First-principles data

compound & case & functional & remark & O 1s binding energy relative to the average for oxygen in the defect-free film [eV] \\
\hline
amorphous In-Ga oxide (In:Ga = 2:1) & O atom (neighbours In at 2.10 Å (which has 5 O), In at 2.12 Å (6 O), In at 2.13 Å (5 O), In at 2.56 Å (6 O); 2.59 Å from the defect) at interstitial H (charge -1; as H on metal; nearest metals Ga at 1.5 Å, In at 2.5 Å, Ga at 2.6 Å, Ga at 3.1 Å and In at 3.4 Å) & r2SCAN ΔSCF & not checked against measurements; a learned potential made the glass; usually not the lowest form at this charge; includes a lasting rearrangement of the glass; without the cell's charged background, about 0.2 eV higher per unit of positive charge & -0.39 \\